Calculated properties

| formula | space group | case | theory | remark | result |
|---|---|---|---|---|---|
| monoclinic La2PdZn | P2_1/m, No. 11 | (010) slab, 9.2 Å film | r²SCAN+SOC | doubtful: it includes the strain energy of another functional's geometry | surface energy 0.89 J/m² |
| orthorhombic ordered Sc0.2Al0.8N | Immm, No. 71 | - | GGA-PBEsol | - | hole mass (harmonic mean over directions) 0.498 m_e |
| tetragonal Al2BaSn2 | P4/nmm, No. 129 | Sn(Al)× center (4-fold site), 30-atom cell | GGA-PBEsol | - | density of states within about 0.4 eV of the Fermi level 0.380 states/eV per atom |
| Mn2Fe2Co | I4/mmm | V substituting for Mn, 1 in 10 | r2SCAN meta-GGA | doubtful | density of states within about 0.4 eV of the Fermi level 0.493 states/eV per atom; spin polarisation near the Fermi level 27.31 %; net spin moment of the cell 47.95 μB; largest spin moment on one atom 3.201 μB |
| hexagonal GeSb4Te7 | P-3m1 | Cd substituting for Sb (site 1 of 2), 1 in 16 | r²SCAN+rVV10 | - | lattice constant a 4.249 Å; lattice constant c 24.00 Å; mean distance from the doped site to its 6 nearest neighbours 3.048 Å; change in volume per atom -1.518 % |
| orthorhombic SiTi2Zn5 | Pbam, No. 55 | (100) slab, 5.5 Å film | rev-vdW-DF2 | - | work function 3.78 eV |
| TaNi6Cu5 | P2/m | (001) surface, 6.1 Å film | HSE06 hybrid DFT | - | calculated band gap 0.00 eV |
| La3FeC3 | Cmcm | (001) surface, 8.2 Å film | PBEsol+DMFT | - | largest lasting moment of a d shell in the paramagnet 0.815 μB; largest instantaneous moment of a d shell 1.855 μB; mass enhancement of the quasiparticles 1.368 |
| monoclinic Ag2Ca4Sr | P2_1/m, No. 11 | - | PET-OMat-S (machine-learned potential) | - | lowest optical phonon at the zone centre (negative if imaginary) 35.94 cm⁻¹ |
| RhPt3Sb8 | R-3 | (0001) surface, 11.1 Å film | r2SCAN meta-GGA | - | surface energy 1.07 J/m² |
| Cd2Hg3ZnSe6 | P3m1 | neutral Li interstitial, 36-atom cell, from the pure elements | AM05 | doubtful: it includes the strain energy of another functional's geometry | defect formation energy -0.60 eV |
| monoclinic MoNbSe4 | C2/m, No. 12 | nanosheet, 3 layers | r²SCAN+D3(BJ) | - | density of states within about 0.2 eV of the Fermi level 0.547 states/eV per atom |